First-principles data

We ran r²SCAN+rVV10 on the band of the O-C stretch of CH3 bonded to O (2 modes per cell) at the reacting site after the step O-H* + SiPh(OMe)3 → O-SiPh(OMe)2* + MeOH on α-cristobalite SiO2(101) with 4.9 single silanols per nm² (1.6 nm² cell) (remark: not checked against measurements; the product may have lower forms) and found that its IR intensity per cell with the field normal to the surface is 88 km/mol.

When a C atom (in C2H6ClSi; bonded to 3 H and Si; one of 2 alike) of reacted SiMe2Cl2 (split into C2H6ClSi (on Hf and O) and Cl (on Hf)) on hydroxylated monoclinic HfO2(-111), with 2.3 terminal OH and 2.3 bridging OH per nm² (coverage 0.76 per nm²) is calculated with r²SCAN on r²SCAN+rVV10 geometries (remark: other products may be lower), the Q$_{Bader}$ of C (ground state) is -0.77 e, the net Bader charge of the core-ionized carbon atom, core-hole charge included is -1.41 e, the change in adsorbate Bader electron population from the ground state to the core-hole state (overestimates electron transfer) is 0.15 and the spread of initial-state C 1s binding-energy shifts over like sites (maximum minus minimum) is 0.33 eV.

When atomic H adsorbed on Mo(110) precovered with 1.1 PhMe per nm² (1.75 nm² cell) is calculated with rev-vdW-DF2, the net atoms-in-molecules (AIM) charge of the adsorbate is -0.47 e, the adsorbate-induced work function change is 0.00 eV and the ω$_{max}$ of the adsorbate (harmonic) is 1131 cm^-1.

When a Ga atom (bonded to 4 O; 3.69 Å from the defect) at interstitial H (charge +1; as a hydroxyl; nearest metals Ga at 2.4 Å, Ga at 2.5 Å, In at 2.5 Å, Ga at 2.7 Å and Ga at 3.3 Å) in amorphous ternary oxide containing indium and gallium in a mole ratio of 1 to 5 is calculated with r2SCAN (remark: not checked against measurements; a learned potential made the glass; without the cell's charged background, about 0.2 eV higher per unit of positive charge; with the core hole its sign may differ), the ΔE$_B$(Ga 1s, initial state) with respect to the pristine-film Ga average is 0.53 eV and the initial-state contribution to the Ga 1s binding energy shift, referenced to the same atom with no defect present is 0.16 eV.

We ran r²SCAN+rVV10 on an F atom (in F5W; bonded to W, and to Ir of the surface; one of 2 alike) of the adsorbed product of the step WF6 → WF5* + F* on clean (111) surface of iridium (coverage 0.98 per nm²) (remark: the product may have lower forms) and found that its d(F–W) is 1.98 Å, its length of the F-Ir bond to the substrate is 2.24 Å and its z − z(top heavy atom of the adsorbate-free surface) is 2.2 Å.

We ran ωB97M-V/SMD//B3LYP-D4 on the aqueous cleavage of the Si-N bond of Si(OH)3-NH2 (a cluster model of silicon nitride) by NH3 (3 further explicit waters, etchant at 1 mol/L, associative path) (remark: this method missed its lab check) and found that its Gibbs free energy of association of the separated reactants into the reactant complex at 25 °C is 14.7 kJ/mol, its G(TS1) − G(separated reactants) for Si–N formation at 25 °C is 50.2 kJ/mol, its ΔG$_{IM}$ relative to the sum of the isolated reactants (adduct intermediate, T = 25 °C) is 33.5 kJ/mol, its Gibbs free energy change ΔG on going from the separated reactants to the second TS (Si–N scission) at 25 °C is 50.8 kJ/mol and its ΔG of the product complex vs. separated reactants (25 °C) is 0.4 kJ/mol.

When Zr adatom at a close-packed Rh(100) step is calculated with PBEsol (remark: the same calculation in r2SCAN+rVV10 missed its lab check on metal adatoms), the adsorption energy of the adatom attached to the step from the lower terrace, free-atom reference (negative = bound) is -9.313 eV.

When polar o-ZrO$_2$ co-doped on the cation sublattice with La (6.25%) and Ta (6.25%) ((001) film at -2% biaxial strain, one quasi-random Zr28La2Ta2O64 cell) is calculated with r²SCAN+rVV10, the mean displacement of the anions along the polar axis from the cubic fluorite positions is 0.294 Å.

We ran CCSD(T)//ωB97X-D3(BJ) on the gas-phase dissociative electron attachment e⁻ + Mg(NH2)(NHtBu) → Mg(NHtBu) + NH2⁻ (remark: not checked against measurements) and found that its 0 K thermochemical limit for the reaction is 2.92 eV.

We ran RPBE on rescaled r²SCAN geometries on the N-O pair (interstitial N and interstitial O) in Ru (P63/mmc) (96-site supercell, 3.16 Å apart, sharing 1 host neighbour, N beside 6 Ru, O beside 4 Ru) (remark: not checked against measurements) and found that its binding energy (positive for attraction) is -0.134 eV.

When SiF$_3$(CH$_2$CH$_3$) + H$_2$O → CH$_3$(CH$_3$) + SiF$_3$(OH) (in water) (undissociated molecules at 1 mol/L in pure water, no explicit solvent) is calculated with r²SCAN-D4/SMD//B3LYP-D4 (remark: checked against only a few measurements), the free-energy change ΔG from reactants to products at 25 °C is -95.1 kJ/mol.

We ran HISS on an O vacancy with added H near the interface of orthorhombic Hf$_{0.5}$Zr$_{0.5}$O$_2$(100) on amorphous SiO$_2$ (5.9 Å into the orthorhombic Hf0.5Zr0.5O2 from interface 1) (remark: one site in one model; the passivant doesn't stay bonded at the defect; a nearby site is lower; a lower state of another sort isn't counted; its depth differs with its charge; the same calculation in HSE06 missed its lab check) and found that its trap energy above the o-Hf$_{0.5}$Zr$_{0.5}$O$_2$ valence band maximum, +3/+1 transition is 2.95 eV.